Calculated properties

## Hf3Zr3Zn2O2 in Cm
AM05 results
remark: doubtful: it includes the strain energy of another functional's geometry
mixing energy relative to Zr$_{3}$ZnO and Hf$_{3}$ZnO in the Cmcm structure: 0.286 meV/atom